Simulation summary

1. Y2NiP in No. 38, (010) surface, 11.6 Å thin film: DFT (PBEsol) computed band gap 0.00 eV